DFT results

With r²SCAN+rVV10, we obtain for the (001) surface of I2 Te2 Th1 (space group C2/m) an ionization energy of 5.67 eV.
Calculations on the (110) surface of Be1 C1 N2 (space group Cmc2_1) with r2SCAN yield an ionization energy of 5.91 eV.
Calculations on the (110) surface of MgVSiO4 (space group Imma) with r2SCAN yield an ionization energy of 4.51 eV.
With r2SCAN, we obtain for the (011) surface of praseodymium trihydride (PrH3) (space group Pnnm) (remark: 4f levels left out) an ionization energy of 5.09 eV.
Calculations on the (001) surface of KYP2O7 (space group P21/c) with r²SCAN+rVV10 yield an ionization energy of 6.94 eV.
Calculations on the (20-21) surface of zirconia (ZrO2) (space group P6_3/mmc) with r2SCAN yield an ionization energy of 5.76 eV.
With r²SCAN+U, we obtain for the (10-14) surface of lanthanum chromite (LaCrO3) (space group R-3c) an ionization energy of 5.24 eV.
Calculations on the (001) surface of nickel ferrite (NiFe2O4) (space group Pmma) with r²SCAN+U yield an ionization energy of 7.41 eV.
Calculations on the (251) surface of Cr5 La5 O14 (space group C2/c) with r²SCAN+U yield an ionization energy of 3.57 eV.
Calculations on the (111) surface of Ga1 O8 Sb1 Ti2 (space group P2_1/c) with r2SCAN yield an ionization energy of 7.88 eV.
With r²SCAN+rVV10, we obtain for the (001) surface of Mn6As2Te3 (space group Cmme) an ionization energy of 5.03 eV.
With r2SCAN, we obtain for the (0001) surface of KV4S8 (space group P-6m2) an ionization energy of 2.92 eV.
With r²SCAN+rVV10, we obtain for the (001) surface of vanadium pentoxide (V2O5) (space group C2/m) an ionization energy of 9.53 eV.
With r2SCAN, we obtain for the (001) surface of Cs1 Na2 P3 Rb2 Si1 (space group Cmce) an ionization energy of 1.48 eV.
With r²SCAN+rVV10, we obtain for the (010) surface of C26H22O2N6S16 (space group P-1) an ionization energy of 3.82 eV.
With r²SCAN+rVV10, we obtain for the (101) surface of Fr4 Sn1 Te4 (space group P-42_1c) an ionization energy of 3.68 eV.
Calculations on the (010) surface of Ag1 F4 Li1 (space group C2/c) with r2SCAN yield an ionization energy of 9.09 eV.
With r²SCAN+rVV10, we obtain for the (110) surface of ammonium copper trifluoride (NH4CuF3) (space group Fdd2) an ionization energy of 6.13 eV.
With r2SCAN, we obtain for the (001) surface of Cs1 Fe1 Mo1 O5 (space group P2_12_12_1) an ionization energy of 5.81 eV.
With r2SCAN, we obtain for the (010) surface of K5SiP3 (space group P21/c) an ionization energy of 1.63 eV.
Calculations on the (001) surface of H1 Li2 O4 Ta1 (space group I-4) with r2SCAN yield an ionization energy of 7.12 eV.
With r²SCAN+rVV10, we obtain for the (100) surface of Be2 C2 Si1 (space group P-4m2) an ionization energy of 4.00 eV.
Calculations on the (110) surface of Au2 O6 Sb1 Ta1 (space group C2/m) with r2SCAN yield an ionization energy of 5.73 eV.
Calculations on the (110) surface of orthorhombic zinc silicon nitride (space group Pna2_1) with r2SCAN yield an ionization energy of 5.03 eV.
Calculations on the (0001) surface of Sr3Ag2Hg2P4 (space group P-3m1) with r²SCAN+rVV10 yield an ionization energy of 4.24 eV.
With r²SCAN+rVV10, we obtain for the (111) surface of cubic barium chloride an ionization energy of 7.47 eV.
With r²SCAN+U, we obtain for the (010) surface of As1 Ca1 Fe1 O5 (space group P2_12_12_1) an ionization energy of 7.40 eV.
Calculations on the (31-1) surface of Ir1 Mg1 O6 Pb2 (space group C2/m) with r2SCAN yield an ionization energy of 5.20 eV.
Calculations on the (010) surface of B4 Be1 C4 Mg1 (space group Cm) with r2SCAN yield an ionization energy of 4.78 eV.
With PBEsol, we obtain for the (110) surface of As5 Ir5 Ta4 (space group I-4) an ionization energy of 4.56 eV.
With r2SCAN, we obtain for the (111) surface of Be3N2 (space group Ia-3) an ionization energy of 4.75 eV.
With r2SCAN, we obtain for the (100) surface of monocalcium aluminate (CaAl2O4) (space group P2_1/c) an ionization energy of 5.03 eV.